Calculated properties

[r2SCAN + spin-orbit coupling] Rb2SnAs2 [Ibam, No. 72] (remark: The undoped crystal's own electrons and holes change the coefficient by 10 μV/K or more up to 10¹⁸ per cm³ at 900 K, and the second set's often at heavier doping and lower temperature too. Those values hang on the gap, and on giving electrons and holes the same relaxation time. r2SCAN usually makes a gap too narrow. HSE06 gives these bands a gap of 1.59 eV): undoped Seebeck coefficient at 600 K in the density-of-states scattering model = -957 μV K⁻¹, undoped Seebeck coefficient at 900 K in the density-of-states scattering model = -596 μV K⁻¹
[r2SCAN+rVV10] CaMg2SbAs [P3m1]: Ca c-axis RMS displacement at 298 K = 0.101 angstrom, rms displacement of Ca perpendicular to c at 298 K = 0.107 angstrom, Mg c-axis RMS displacement at 298 K = 0.104 angstrom, rms displacement of Mg perpendicular to c at 298 K = 0.103 angstrom, Sb c-axis RMS displacement at 298 K = 0.092 angstrom, rms displacement of Sb perpendicular to c at 298 K = 0.093 angstrom